First-principles data

compound & symmetry & expt. & functional & result \\
\hline
Al$_5$Zn$_{12}$La$_2$ & R-3m, #166 & - & r²SCAN & field gradient Vzz (La) 0.10 ×10²¹ V/m²; field gradient's asymmetry (La) 0.00; quadrupole coupling size (La) 0.501 MHz; highest NQR line (La) 0.107 MHz \\
AlGaTa$_4$B$_2$ & P-6m2, #187 & - & r²SCAN & mean Bader charge (Ta) 1.13 e; mean Bader charge (Ga) -0.72 e; mean Bader charge (Al) -0.24 e; mean Bader charge (B) -1.78 e \\
Mg$_2$ScSr & P4/mmm, #123 & - & r²SCAN & resistivity times mean free path along worst axis 24.1 ×10⁻¹⁶ Ω m²; spin polarisation of current -16 % \\
YbTiP$_2$O$_8$ & C2/m, #12 & - & r²SCAN+U & spin polarisation of current 100 % \\
Ba2HfTiO6 & P4mm & BaHf0.5Ti0.5O3 (alloy, amorphous): optical gap 4.6 eV (film, direct allowed transition fit, spectroscopic ellipsometry) & HSE06 & computed band gap 4.0 eV \\
Zn$_4$AgCa & F-43m, #216 & - & r²SCAN & plasma frequency 4.83 eV; rms Fermi velocity 5.73 ×10⁵ m/s; resistivity times mean free path 13.3 ×10⁻¹⁶ Ω m² \\
Sr2CuAgSb2 & P-6m2 & - & r²SCAN+rVV10 & hole mass (in the ab plane) 0.11 m_e; hole mass (along c) 0.64 m_e \\
Ni$_2$AgO$_4$ & R-3m, #166 & - & r²SCAN+U & magnetic moment 0.1 μB/atom \\
Tl3CaCd2F9 & P-3m1 & - & r²SCAN & formation energy -2.6 eV/atom \\
TaSr$_3$NaS$_6$ & R-3c, #167 & - & HSE06 & computed least direct gap 2.18 eV; computed band gap with spin-orbit coupling 2.01 eV; computed least direct gap with spin-orbit coupling 2.01 eV \\
GaZnSr & C2/m, #12 & - & r²SCAN & permittivity at 633 nm (ε1) 2.0; permittivity at 633 nm (ε2) 24 \\
cubic BiRb$_3$ & - & - & r²SCAN+rVV10 & distance to the next valence band 0.00 eV \\